## Bi2SSb2Te5 (No. 160), -1% uniaxial strain along [11-20]
v2-sregTM results
theoretical electronic band gap: 0.6 eV

## CoCrPt6 (No. 99)
r²SCAN-L results
remark: doubtful: it includes the strain energy of another functional's geometry
formation energy per atom: -0.1 eV per atom

## AgCd2GaS4 (Pmn21), -3.6% uniaxial strain along [001]
PBEsol+D3(BJ) results
directionally averaged hole effective mass (harmonic mean): 0.413 m_0

## Mg4O5Sn (No. 79)
vdW-DF-cx results
electron effective mass m*: 0.72 m_0